{"formula": "K4ZnAs2", "sg": "R-3m", "xc": "r²SCAN+rVV10", "Zn–As nearest-neighbor distance [Å]": 2.28, "K–As nearest-neighbor distance [Å]": 3.29}
{"formula": "CsScBr4", "sg": "C2/c", "xc": "r²SCAN+rVV10", "Sc–Br nearest-neighbor distance [Å]": 2.54, "Cs–Br nearest-neighbor distance [Å]": 3.48}
{"formula": "Mn3O2F4", "sg": "P4_2/mnm, no. 136", "xc": "r²SCAN+U", "Mn–O nearest-neighbor distance [Å]": 1.86, "Mn–F nearest-neighbor distance [Å]": 1.97}
{"formula": "manganese tris(metaphosphate) (MnP3O9)", "sg": "P-1, no. 2", "xc": "r²SCAN+U", "P–O nearest-neighbor distance [Å]": 1.45, "Mn–O nearest-neighbor distance [Å]": 1.87}